Calculated properties

We ran r2SCAN meta-GGA on the magnesium gallium arsenide Mg2GaAs (Cm) and found that its colour CIELAB (L*) is 71, its colour CIELAB (a*) is 4, its colour CIELAB (b*) is 0.00 and its colour CIELAB (C*) is 4. We ran r2SCAN meta-GGA on TiRh2Au intermetallic (P4/mmm) and found that its colour CIELAB (L*) is 85, its colour CIELAB (a*) is -1, its colour CIELAB (b*) is -2 and its colour CIELAB (C*) is 2. We ran r2SCAN meta-GGA on HfZr3Pd12 intermetallic (P4/mmm) and found that its colour CIELAB (L*) is 83, its colour CIELAB (a*) is -1, its colour CIELAB (b*) is -4 and its colour CIELAB (C*) is 5. We ran r2SCAN meta-GGA on Al (Fm-3m) and found that its colour CIELAB (L*) is 95, its colour CIELAB (a*) is -1, its colour CIELAB (b*) is -1 and its colour CIELAB (C*) is 1. When the palladium tin arsenide Pd6Sn2As (P-62m) is calculated with r2SCAN meta-GGA, the colour CIELAB (L*) is 82, the colour CIELAB (a*) is -2, the colour CIELAB (b*) is 7 and the colour CIELAB (C*) is 8. When Ca2Ni2Sn3 intermetallic (C2/m) is calculated with r2SCAN meta-GGA, the colour CIELAB (L*) is 77, the colour CIELAB (a*) is -2, the colour CIELAB (b*) is 8 and the colour CIELAB (C*) is 8. When CaNi2Zn9 intermetallic (I4_1/amd) is calculated with r2SCAN meta-GGA, the colour CIELAB (L*) is 83, the colour CIELAB (a*) is 2, the colour CIELAB (b*) is 0.00 and the colour CIELAB (C*) is 2. We ran r2SCAN meta-GGA on Ti3CNS (P-3m1) and found that its colour CIELAB (L*) is 78, its colour CIELAB (a*) is 3, its colour CIELAB (b*) is 19 and its colour CIELAB (C*) is 19. When the yttrium hafnium copper silicide YHf2Cu4Si4 (Immm) is calculated with r2SCAN meta-GGA, the colour CIELAB (L*) is 76, the colour CIELAB (a*) is 2, the colour CIELAB (b*) is 0.00 and the colour CIELAB (C*) is 2. When La6AsP2S3 (C2/m) is calculated with r²SCAN+rVV10, the colour CIELAB (L*) is 54, the colour CIELAB (a*) is -10, the colour CIELAB (b*) is -10 and the colour CIELAB (C*) is 14. We ran r2SCAN meta-GGA on Hf2Zn3Ga intermetallic (Pmm2) and found that its colour CIELAB (L*) is 75, its colour CIELAB (a*) is 0.00, its colour CIELAB (b*) is 5 and its colour CIELAB (C*) is 5. We ran r2SCAN meta-GGA on Sr3Au2Sn7 (P2/m) and found that its colour CIELAB (L*) is 82, its colour CIELAB (a*) is 1, its colour CIELAB (b*) is 5 and its colour CIELAB (C*) is 5. We ran r2SCAN meta-GGA on the yttrium palladium silicide YPd3Si (P4mm) and found that its colour CIELAB (L*) is 79, its colour CIELAB (a*) is 1, its colour CIELAB (b*) is 5 and its colour CIELAB (C*) is 5. We ran r2SCAN meta-GGA on Heusler MgNi2In and found that its colour CIELAB (L*) is 70, its colour CIELAB (a*) is 14, its colour CIELAB (b*) is 5 and its colour CIELAB (C*) is 15. We ran r²SCAN+rVV10 on the zirconium telluride Zr3Te4 (P6_3/m) and found that its colour CIELAB (L*) is 64, its colour CIELAB (a*) is 3, its colour CIELAB (b*) is 4 and its colour CIELAB (C*) is 5. When Ti6VIr5 intermetallic (Cmmm) is calculated with r2SCAN meta-GGA, the colour CIELAB (L*) is 81, the colour CIELAB (a*) is 1, the colour CIELAB (b*) is 7 and the colour CIELAB (C*) is 8. When Y2Pd5Pt intermetallic (Pbam) is calculated with r2SCAN meta-GGA, the colour CIELAB (L*) is 77, the colour CIELAB (a*) is -2, the colour CIELAB (b*) is -8 and the colour CIELAB (C*) is 8. When Ba4Sb2N (I4/mmm) is calculated with r²SCAN+rVV10, the colour CIELAB (L*) is 63, the colour CIELAB (a*) is -6, the colour CIELAB (b*) is 0.00 and the colour CIELAB (C*) is 6. When Ba3Zn3Al intermetallic (Cmcm) is calculated with r2SCAN meta-GGA, the colour CIELAB (L*) is 81, the colour CIELAB (a*) is -2, the colour CIELAB (b*) is 10 and the colour CIELAB (C*) is 10. When the lanthanum tantalum niobium nitride La2TaNbN5 (Cmc2_1) is calculated with r2SCAN meta-GGA, the colour CIELAB (L*) is 59, the colour CIELAB (a*) is -3, the colour CIELAB (b*) is -6 and the colour CIELAB (C*) is 7. We ran r2SCAN meta-GGA on CaMgZnGa2 (I-4m2) and found that its colour CIELAB (L*) is 82, its colour CIELAB (a*) is -8, its colour CIELAB (b*) is 8 and its colour CIELAB (C*) is 12. When Zr4Ta3 intermetallic (P6/mmm) is calculated with r2SCAN meta-GGA, the colour CIELAB (L*) is 81, the colour CIELAB (a*) is 3, the colour CIELAB (b*) is 1 and the colour CIELAB (C*) is 3. When SrCaCu intermetallic (Cmcm) is calculated with r2SCAN meta-GGA, the colour CIELAB (L*) is 86, the colour CIELAB (a*) is -2, the colour CIELAB (b*) is 13 and the colour CIELAB (C*) is 13. We ran r2SCAN meta-GGA on the barium gallium aluminum silicide Ba2GaAl4Si3 (P-4m2) and found that its colour CIELAB (L*) is 79, its colour CIELAB (a*) is -2, its colour CIELAB (b*) is 0.00 and its colour CIELAB (C*) is 2. We ran r2SCAN meta-GGA on BaZn2GaAl intermetallic (I4mm) and found that its colour CIELAB (L*) is 78, its colour CIELAB (a*) is -2, its colour CIELAB (b*) is 1 and its colour CIELAB (C*) is 2. When the zirconium zinc arsenide Zr2ZnAs (P2_1/m) is calculated with r2SCAN meta-GGA, the colour CIELAB (L*) is 73, the colour CIELAB (a*) is 1, the colour CIELAB (b*) is 1 and the colour CIELAB (C*) is 2. We ran r2SCAN meta-GGA on PdCu (R-3m) and found that its colour CIELAB (L*) is 84, its colour CIELAB (a*) is 0.00, its colour CIELAB (b*) is 5 and its colour CIELAB (C*) is 5. When CaGa7 (C2/m) is calculated with r2SCAN meta-GGA, the colour CIELAB (L*) is 90, the colour CIELAB (a*) is -1, the colour CIELAB (b*) is 0.00 and the colour CIELAB (C*) is 1. When CaMg2Zn2Ga2 (R-3m) is calculated with r2SCAN meta-GGA, the colour CIELAB (L*) is 81, the colour CIELAB (a*) is 0.00, the colour CIELAB (b*) is -2 and the colour CIELAB (C*) is 2. When the yttrium nickel zinc silicide Y2Ni3ZnSi4 (P-4m2) is calculated with r2SCAN meta-GGA, the colour CIELAB (L*) is 73, the colour CIELAB (a*) is -1, the colour CIELAB (b*) is 0.00 and the colour CIELAB (C*) is 1. We ran r2SCAN meta-GGA on VMoCo6 (P4/mmm) and found that its colour CIELAB (L*) is 86, its colour CIELAB (a*) is 0.00, its colour CIELAB (b*) is 1 and its colour CIELAB (C*) is 1. We ran r2SCAN meta-GGA on BaZn2Sn2 intermetallic (I4/mmm) and found that its colour CIELAB (L*) is 80, its colour CIELAB (a*) is -3, its colour CIELAB (b*) is -2 and its colour CIELAB (C*) is 4.